First-principles data

formula & symmetry & method & remark & ΔEf [eV per atom] \\
\hline
SrZrPd₂ intermetallic & P4/mmm & mBEEF & doubtful: it includes the strain energy of another functional's geometry & -0.69 \\
Hf₃Co₂Au₃ intermetallic & P6̄2m & PBEsol & - & -0.54 \\
Mo₃S₂Se₄ & Cm & r2SCAN & doubtful: it includes the strain energy of another functional's geometry & -0.82 \\
PbF3 & Fm-3m & r2SCAN+rVV10+SOC & - & -2.18 \\